According to r²SCAN, TiAuZn (space group P$\bar{6}$2m, no. 189) has an unscreened Drude plasma energy of 2.61 eV, a smallest eigenvalue of the unscreened plasma frequency tensor of 1.35 eV, a lowest plasmon energy of 13.05 eV, a plasmonic FOM (−Re ε/Im ε) at 633 nm of 0.14, a solar absorptance at zero transmittance of 41 % and a fraction of daylight transmitted by a 10-nm-thick film of 20 %.
At the r²SCAN level, Sr2FrIO6 (space group R3, #146) shows an energy above the convex hull of 76 meV per atom, a mass per unit volume of 5.65 g/cc and an energy of formation including the spin-orbit interaction of -1.786 eV per atom.
According to r2SCAN+rVV10, the francium platinum chloride Fr2PtCl6 (space group Fm-3m, #225) has an average QTAIM charge of Fr of 0.88 e, an average QTAIM charge of Pt of 1.08 e and an average QTAIM charge of Cl of -0.47 e.
According to r²SCAN, Ti2Pt2InAl (space group P-6m2) has an average volume per atom of 16.4 Å^3/atom.
At the r²SCAN level, TaNbMo$_6$ (space group Amm2, no. 38) shows an average volume per atom of 16.1 Å^3/atom.
At the r2SCAN+SOC level, WFe$_4$Al$_3$ (space group P4/mmm, no. 123) shows a magnetocrystalline anisotropy constant of 2.46 MJ/m³ and a magnetic anisotropy energy (MAE) of 0.39 meV per magnetic atom.
According to r²SCAN, TiV$_3$Ru$_4$ (space group Pmmm, no. 47) has an absorption cross section per unit volume of a small sphere in water from 400 to 700 nm of 6.8 μm²/μm³ and an absorption cross section per unit volume of a small sphere in water from 700 to 1350 nm of 4.1 μm²/μm³.
At the r2SCAN+U level, orthorhombic GdMn$_2$O$_5$ shows a Pugh ratio (K/G) of 1.99, a compressional wave velocity of 6.70 km s⁻¹, a speed of sound (transverse waves) of 3.68 km s⁻¹, an average sound speed v$_{avg}$ of 4.10 km s⁻¹, a characteristic Debye temperature Θ of 545 K and a lower limit of lattice thermal conductivity of 1.6 W/(m·K).
At the r²SCAN level, Ba$_2$Sc$_2$Mg$_{15}$ (space group R$\bar{3}$m, no. 166) shows a shortest Sc–Sc distance of 3.00 Å, a shortest Mg–Mg distance of 3.04 Å and a Ba–Sc nearest-neighbor distance of 3.77 Å.
At the r2SCAN+U+rVV10 level, MgCo$_5$MnO$_{12}$ (space group P1, no. 1) shows a Mn NQCC (absolute value) of 11.7 MHz and a highest zero-field quadrupole resonance frequency of the Mn nuclei of 3.52 MHz.
According to r2SCAN+rVV10, C$_7$H$_7$NO$_4$S (space group P2$_1$/c, no. 14) has a S NQCC (absolute value) of 2.90 MHz and a highest zero-field quadrupole resonance frequency of the S nuclei of 1.49 MHz.
According to r²SCAN, CaAcAl$_3$O$_7$ (space group Cmm2, no. 35) has an occupation n_2p per O atom of 5.2 and a barycentre of the filled part of the O 2p band referenced to the valence band edge E$_v$ of -1.85 eV.
At the r²SCAN level, Sc3NiRh2Sn3 (space group P-62m) shows a Ni NQCC (absolute value) of 19.6 MHz, a highest zero-field quadrupole resonance frequency of the Ni nuclei of 9.81 MHz, a principal component of the electric field gradient at the rhodium site of 14.2 ×10²¹ V/m², an electric field gradient asymmetry η at the rhodium nucleus of 0.00, a principal component of the electric field gradient at the tin site of 13.1 ×10²¹ V/m² and an electric field gradient asymmetry η at the tin nucleus of 0.85.
According to r2SCAN+U, orthorhombic bixbyite Mn$_2$O$_3$ has a conduction-band effective mass of 2.00 m_0.
According to r²SCAN, Mg$_2$NiRhSb$_2$ (space group Ibam, no. 72) has an absorption cross section per unit volume of a small sphere in water from 400 to 700 nm of 14 μm²/μm³ and an absorption cross section per unit volume of a small sphere in water from 700 to 1350 nm of 12 μm²/μm³.
At the r²SCAN level, Ce$_2$Rh$_{15}$Si$_7$ (space group Pm$\bar{3}$m, no. 221) shows a formation energy of -0.91 eV per atom.
According to r²SCAN, Ag2Ga (space group Cmc21) has an average QTAIM charge of Ag of -0.12 e and an average QTAIM charge of Ga of 0.25 e.
According to r2SCAN+U, Rb$_2$KCoF$_6$ (space group C2/m, no. 12) has an occupation n_2p per F atom of 5.7 and a barycentre of the filled part of the F 2p band referenced to the valence band edge E$_v$ of -1.82 eV.
At the r2SCAN+rVV10 shifted to the HSE06 gap level, C13H18N2O4S (space group P-1) shows an index of refraction at 589 nm along a principal axis tilted 35° from a of 1.59, a refractive index (589 nm, 32° from c) of 1.71 and a principal refractive index at 589 nm (27° from b) of 1.77.
According to r2SCAN+rVV10 shifted to the HSE06 gap, CH$_3$ON$_5$ (space group Cc, no. 9) has a direct absorption onset at α = 1 μm⁻¹ of 4.50 eV, a calculated absorption onset relative to the band gap of 0.00 eV, a direct absorption onset at α = 10 μm⁻¹ of 4.62 eV, a direct optical absorption coefficient α at λ = 589 nm of 0.00 per μm and an ideal solar conversion efficiency of a 0.5 micron thick PV cell without phonon-assisted absorption of 0.0 %.
At the r2SCAN+rVV10 level, Ba$_2$NiRhBi$_4$ (space group Amm2, no. 38) shows an unscreened Drude plasma energy of 3.03 eV, a smallest eigenvalue of the unscreened plasma frequency tensor of 2.27 eV, a lowest plasmon energy of 11.43 eV, a plasmonic FOM (−Re ε/Im ε) at 633 nm of 0.09, a solar absorptance at zero transmittance of 47 % and a fraction of daylight transmitted by a 10-nm-thick film of 35 %.
According to r²SCAN, Cu$_2$InSn$_2$ (space group C2/c, no. 15) has an In NQCC (absolute value) of 282 MHz, a highest zero-field quadrupole resonance frequency of the In nuclei of 46.9 MHz, a principal component of the electric field gradient at the tin site of 17.9 ×10²¹ V/m² and an electric field gradient asymmetry η at the tin nucleus of 0.27.
According to r2SCAN+rVV10, LaTiBi$_3$ (space group Pbcm, no. 57) has an average QTAIM charge of La of 1.46 e, an average QTAIM charge of Ti of 1.17 e and an average QTAIM charge of Bi of -0.88 e.
At the r²SCAN level, NdCoSb2 (space group P4/nmm) shows a Co–Sb nearest-neighbor distance of 2.55 Å, a shortest Sb–Sb distance of 3.10 Å and a Nd–Co nearest-neighbor distance of 3.22 Å.